Computed values

NbWS2Te2, S_Te× center (next to 2 Nb and 1 W) in a sheet, supercell size: 36 atoms | r2SCAN meta-GGA | height between the outermost atoms: 3.956 Å | mean outward shift of the defect site's first shell of neighbours: -0.030 Å | largest shift of a host atom: 0.164 Å
CaPdPtGe2 [I-4m2] | r2SCAN meta-GGA | energy of formation: -0.77 eV per atom
Sn3S5Se [P31m], sheet, 1 layer | HSE06+D3 | calculated band gap: 2.32 eV
osmium tetrachloride [Cmmm, No. 65], Sb_Os center, 1 of 6 replaced | HSE06+D3(BJ) (remark: doubtful: the moment doesn't fit the electron count, so bands are partly filled on this k-mesh) | calculated widest gap near the Fermi level: 0.812 eV | calculated gap between filled and empty levels: 0.000 eV | net spin moment of the cell: 2 μB | largest spin moment on one atom: 1.285 μB